{"compound": "YMgZn", "space_group": "P-62m", "system": "(0001) surface, ending in Mg3Zn2 over Y3Zn", "method": "DFT (r2SCAN)", "vacuum work function [eV]": 3.64}
{"compound": "C3H4KN3OS3", "space_group": "P-1", "system": "(101) surface, ending in KH over 2 O, S, H and KC6H6N5S2, from the bulk band edges", "method": "r2SCAN+rVV10", "valence band maximum below the vacuum level [eV]": 5.69}
{"compound": "LaSiO3F", "space_group": "P-62c, no. 190", "system": "(10-10) surface plane, terminated by 2 O, with 2 La beneath, from the bulk band edges", "method": "hybrid DFT (HSE06)", "valence band maximum below the vacuum level [eV]": 6.93}
{"compound": "Hf0.25Mg0.75B2", "space_group": "P6/mmm, no. 191", "system": "randomly mixed alloy", "method": "DFT (r2SCAN)", "average Hf–B nearest-neighbor distance [Å]": 2.49, "average Mg–B nearest-neighbor distance [Å]": 2.50}
{"compound": "orthorhombic calcium zirconate", "system": "(010) surface plane, O-terminated, with Zr beneath, from the bulk band edges", "method": "hybrid DFT (HSE06)", "valence band maximum below the vacuum level [eV]": 6.98}
{"compound": "Ag3RhF6", "space_group": "C2/m, no. 12", "system": "(100) surface plane, F-terminated, with Ag beneath, from the bulk band edges", "method": "DFT (r2SCAN)", "electron affinity (EA) [eV]": 5.12}
{"compound": "Ca2LaNbO6", "space_group": "R3, no. 146", "system": "H interstitial, at the defect's most favorable μ limit", "method": "r2SCAN with HSE06 band edges", "defect formation energy at the valence band maximum (q = +1) [eV]": -2.12, "defect formation energy at the valence band maximum (q = -1) [eV]": 5.58}
{"compound": "α-calcium fluoride", "system": "vacancy-Na pair (V(Ca)–Na(Ca))", "method": "PBE0", "remark": "the host may rearrange around Na_Ca–v_Ca(-1)", "transition level ε(-/2-) measured from the VBM [eV]": 2.92}
{"compound": "Y2Sc3Rh2", "space_group": "C2/m, no. 12", "system": "(100) surface plane, terminated by a half-occupied layer of Sc, with Sc and YRh beneath", "method": "DFT (r2SCAN)", "mean in-plane tensile surface stress [N/m]": 0.9}
{"compound": "K2Mn3S4", "space_group": "P2/c, no. 13", "system": "(001) surface plane, terminated by a half-occupied layer of KMn, with S beneath, from the bulk band edges", "method": "DFT (r2SCAN)", "electron affinity (EA) [eV]": 1.63}
{"compound": "monoclinic hafnia", "space_group": "P2_1/c, no. 14", "system": "Zr-Ta pair (Zr(Hf)–Ta(Hf))", "method": "DFT (r2SCAN)", "pairing energy for Ta(Hf)^{+} + Zr(Hf)^{0} -> (Ta(Hf)–Zr(Hf))^{+} (energy released on pairing) [eV]": 0.01, "pairing energy for Ta(Hf)^{0} + Zr(Hf)^{0} -> (Ta(Hf)–Zr(Hf))^{0} (energy released on pairing) [eV]": 0.03, "pairing energy for Ta(Hf)^{-} + Zr(Hf)^{0} -> (Ta(Hf)–Zr(Hf))^{-} (energy released on pairing) [eV]": 0.05}
{"compound": "silicon (Si)", "system": "P interstitial, at the defect's most favorable μ limit", "method": "r2SCAN with HSE06 band edges", "formation energy ΔEf with the Fermi level at the center of the bandgap [eV]": 3.60}
{"compound": "Ba3Sr3Sb2N2", "space_group": "P6_3/mmc, no. 194", "system": "Li substitutional on Sr, at the defect's most favorable μ limit", "method": "r2SCAN+rVV10 with HSE06 band edges", "defect formation energy at the valence band maximum (q = +1) [eV]": 1.61, "defect formation energy at the valence band maximum (q = 0) [eV]": 1.35, "defect formation energy at the valence band maximum (q = -1) [eV]": 1.35}
{"compound": "Ba3BiO", "space_group": "Pm-3m, no. 221", "system": "(110) surface plane, terminated by a half-occupied layer of Ba, with BaBiO beneath", "method": "r2SCAN+rVV10", "surface relaxation Δz of the outer Ba atoms (relative to the slab center, outward positive) [Å]": -0.15}
{"compound": "ZrOsAs", "space_group": "P-62m, no. 189", "system": "(11-21) surface plane, OsAs-terminated, with Zr beneath and, on the other side, terminated by 2 As, with 2 Zr beneath", "method": "DFT (r2SCAN)", "surface energy γ̄ (mean of top and bottom surfaces) [J/m2]": 1.28, "average of the principal surface stresses (mean of both faces, tension positive) [N/m]": 2.7}
{"compound": "BaYAgSe3", "space_group": "Cmcm", "system": "(011) surface, ending in Ag over Se", "method": "r2SCAN+rVV10", "height of occupied surface states above the valence-band maximum (VBM) [eV]": 0.33, "mean in-plane tensile surface stress [N/m]": 0.8}